Calculated properties

CH₃C(C)C adsorbed on the Ir(111) surface | r²SCAN+rVV10//rev-vdW-DF2 (remark: the same calculation in rev-vdW-DF2 missed its lab check) | ΔEf [CH₄(g)/H₂(g) reference]: 4.40 eV
the gas-phase ion-pair formation e⁻ + Zr(vinyl)(OMe)3 → Zr(OMe)3⁺ + C2H3⁻ + e⁻ | B2GP-PLYP-D3(BJ)//ωB97X-D3(BJ) (remark: not checked against measurements) | reaction threshold energy from thermochemistry at 0 K: 8.69 eV
the Al-terminated θ-CuAl2(110) / about 10 Å of melt-quenched TaN / Al-terminated θ-CuAl2(110) junction, the lowest in energy of 3 small samples, listed from the bottom up, close-packed rows parallel | LAK + Landauer transport (remark: the same calculation in r2SCAN missed its lab check on sharp joins of pure metals; a learned potential made the glass) | RA: 5.14 fΩ m² | average electron reflection coefficient: 81.8 % | Landauer conductance per unit area: 0.1592 ×10¹⁵ S/m²
Σ3 (441)/(225)[11̄0] asymmetric tilt grain boundary in fcc Rh | GGA-PBEsol (remark: not checked against measurements) | work of separation: 4.96 J/m^2